Calculations on zinc blende Al0.83Sc0.17N with Lu on 8.33% of the cation sites (stress-free, one quasi-random Al36Sc8Lu4N48 cell) with r2SCAN+rVV10 yield a CN_eff(Al) of 4.0, a d_mean(Al), bond length of 1.909 Å, a CN_eff(Sc) of 4.0, a d_mean(Sc), bond length of 2.069 Å, a CN_eff(Lu) of 4.0 and a d_mean(Lu), bond length of 2.142 Å.